Computed values

We ran DFT-LDA on a MgScRhZn(110) slab (space group F-43m) (thickness t = 11.3 Å) (remark: doubtful: it includes the strain energy of another functional's geometry) and found that its surface energy γ is 1.64 J/m2.
When a Cu<sub>2</sub>ZnSiSSe<sub>3</sub>(010) slab (space group Cm) (thickness t = 15.4 Å) is calculated with GGA-PBEsol, the electron affinity is 4.25 eV.
When the (110) surface of RhNi2Al3 (space group P4/mmm) (12.3 Å film) is calculated with GGA-PBEsol, the surface energy γ is 1.89 J/m2.
When a Tl<sub>2</sub>Cu<sub>2</sub>HfSe<sub>4</sub>(010) slab (space group C2/m) (thickness t = 3.8 Å) is calculated with GGA-PBEsol, the ionization energy is 5.29 eV.
We ran HISS on the (11-20) surface of FeCo7 (space group P-6m2) (6.1 Å film) (remark: doubtful: the cells may differ in a second way, such as a distortion that only some of them made, so their differences needn't come from the stated change) and found that its electronic DOS in a window of about ±0.2 eV centered on the Fermi energy is 0.134 states/eV per atom.
We ran HSE on Fe substituting for Si in HfPtSi (space group Pnma) (1 in 8) (remark: doubtful: it includes the strain energy of another functional's geometry) and found that its substitution energy E<sub>sub</sub> is 2.60 eV.
When Rb2PdH2 (space group I4/mmm) is calculated with GGA-PBEsol, the second-order elastic constant C<sub>44</sub> is 4.85 GPa, the Poisson's ratio (Voigt–Reuss–Hill average) is 0.283, the longitudinal wave speed c<sub>L</sub> in a polycrystal is 2.606 km/s, the aggregate shear-wave velocity V<sub>S</sub> is 1.433 km/s and the θ<sub>D</sub> from elastic constants is 167.7 K.
When W<sub>Nb</sub> in 2H-niobium diselenide (1 out of 8) is calculated with GFN1-xTB (tight binding), the electronic DOS in a window of about ±0.4 eV centered on the Fermi energy is 1.023 states/eV per atom.
When a neutral Cs vacancy in Cs2TaBr6 (space group Fm-3m) (36-atom cell, from the pure elements) is calculated with r2SCAN+SOC, the formation energy is 2.73 eV.
We ran PET-OMat-S (machine-learned potential) on Sc<sub>2</sub>Rh<sub>4</sub>ZnSn (space group R-3m) and found that its G<sub>Hill</sub> is 69.66 GPa, its Hill Young's modulus E<sub>H</sub> is 181.2 GPa, its second-order elastic constant C<sub>11</sub> is 252.7 GPa, its second-order elastic constant C<sub>12</sub> is 105.6 GPa, its second-order elastic constant C<sub>13</sub> is 96.52 GPa and its second-order elastic constant C<sub>33</sub> is 259.8 GPa.
When P substituting for N (next to 2 Si and 2 Sn) in Sn3GeSi2N8 (space group R3m) (1 in 16) is calculated with r2SCAN+rVV10, the substitution energy E<sub>sub</sub> is 2.85 eV.
When P<sub>As</sub> in In<sub>4</sub>N<sub>2</sub>AsSb (space group Pmm2) (1 out of 4) is calculated with GGA-PBEsol, the electronic DOS in a window of about ±0.4 eV centered on the Fermi energy is 0.236 states/eV per atom.
When Cd<sub>2</sub>Hg<sub>4</sub>SeS<sub>5</sub> (space group P1) is calculated with MACE-MPA-0+D3(BJ) (machine-learned potential), the ΔH<sub>f</sub> is -0.35 eV per atom.
When Pt<sub>Ni</sub> in L12 trinickel silicide (1 out of 24) is calculated with r²SCAN, the cell length a is 3.486 Å, the mean dopant–neighbour distance over the 12 closest atoms is 2.526 Å and the ΔV<sub>atom</sub>/V<sub>atom</sub> is 1.888 %.
We ran r²SCAN on La<sub>4</sub>SnPb<sub>3</sub>O<sub>4</sub> (space group I4mm) and found that its density is 7.819 g/cm^3, its ⟨d<sub>NN</sub>⟩ is 2.654 Å, its cell length a is 5.860 Å, its c-axis lattice parameter is 16.82 Å, its mean nearest-neighbour (NN) distance of tin for a coordination number of 4 is 3.195 Å and its mean nearest-neighbour (NN) distance of lead for a coordination number of 4 is 3.204 Å.
When a SiSn(11-20) slab (space group P6<sub>3</sub>mc) (H-terminated 6.3 Å slab) is calculated with r²SCAN, the calculated energy gap is 2.23 eV.
When Mo<sub>5</sub>Ag (space group C2/m) is calculated with r²SCAN, the cell length a is 9.465 Å, the b-axis lattice constant is 4.485 Å, the c-axis lattice parameter is 5.509 Å, the density is 10.25 g/cm^3, the ⟨d<sub>NN</sub>⟩ is 2.679 Å and the interaxial angle β in the conventional cell is 125.5 °.
We ran r2SCAN+rVV10 on the (100) surface of CoGe (space group Pnma) (13.4 Å film) and found that its E<sub>vac</sub> − E<sub>F</sub> is 4.89 eV.
When a SrPdZnSn<sub>2</sub>(100) slab (space group P4/nmm) (thickness t = 6.8 Å) is calculated with GGA-PBEsol (remark: doubtful), the electronic DOS in a window of about ±0.2 eV centered on the Fermi energy is 0.645 states/eV per atom.
We ran HISS on an YAgSSe(10-11) slab (space group R-3m) (thickness t = 11.2 Å) and found that its ionization energy is 6.09 eV.
When LaYN<sub>2</sub> (space group P4/mmm) is calculated with r²SCAN, the density is 6.333 g/cm^3, the ⟨d<sub>NN</sub>⟩ is 2.559 Å, the mean nearest-neighbour (NN) distance of lanthanum for a coordination number of 6 is 2.560 Å and the mean nearest-neighbour (NN) distance of yttrium for a coordination number of 6 is 2.560 Å.
When Si<sub>Al</sub> (site 1 of 2) in RuNiCu<sub>2</sub>Al<sub>4</sub> (space group Amm2) (1 out of 16) is calculated with GGA-PBEsol, the substitution energy E<sub>sub</sub> is 0.42 eV.
We ran r²SCAN on Pd substituting for Hf in Hf2Ge (space group I4/mcm) (1 in 16) and found that its cell length a is 6.550 Å, its c-axis lattice parameter is 5.316 Å, its mean dopant–neighbour distance over the 15 closest atoms is 3.194 Å and its ΔV<sub>atom</sub>/V<sub>atom</sub> is -0.963 %.
We ran GGA-PBEsol on Ni<sub>Zn</sub> in TaZn<sub>2</sub>Al<sub>5</sub> (space group C2/m) (dopant: Ni, 12.5%) and found that its electronic DOS in a window of about ±0.4 eV centered on the Fermi energy is 0.376 states/eV per atom.